DFT results

CaPdSi (P21/c) by DFT-PBEsol => compression modulus 74 GPa
SrCaV$_2$O$_7$ (C2) by PET-OMAD-S (machine-learned potential) => compression modulus 68 GPa
Cr$_2$SnC (R3m) by DFT-PBEsol => compression modulus 147 GPa
MnCoNi$_2$ (C2/m) by PET-OMat-S (machine-learned potential) => compression modulus 135 GPa
Ni$_2$HfSi (Pmma) by MACE-MPA-0 (machine-learned potential) => compression modulus 174 GPa
BaLaTi$_2$N$_5$ (P4/mmm), fixed BaLaTi$_2$O$_5$ cell by SevenNet-l3i5 (machine-learned potential) => compression modulus 166 GPa
TaCoNi$_2$ (I4/mmm) by EAM (force field) => compression modulus 218 GPa
Ni$_2$NbGe$_2$ (I4/mmm) by DFT-PBEsol => compression modulus 185 GPa
CaScAu$_2$Ge$_2$ (P-3m1) by MACE-MPA-0 (machine-learned potential) => compression modulus 71 GPa
BaMn$_4$O$_7$ (P6$_3$/m) by SevenNet-0 (machine-learned potential) (remark: not the ground state) => compression modulus 90 GPa
WTiSi$_3$C$_5$ (P3m1) by PET-OMat-S (machine-learned potential) => compression modulus 188 GPa
Pd$_6$BBi$_2$ (Fm-3m) by DFT-r2SCAN => compression modulus 133 GPa
ZnFe2CrO6 (R3) by MACE-MPA-0 (machine-learned potential) => compression modulus 138 GPa
SrPtO$_3$ (Imma) by MACE-MPA-0 (machine-learned potential) => compression modulus 137 GPa
Zn$_2$Cd$_2$S$_2$SeTe (Aem2) by Stillinger-Weber (force field) => compression modulus 67 GPa
Mn$_4$OsGe (Cmmm) by MACE-MPA-0 (machine-learned potential) => compression modulus 184 GPa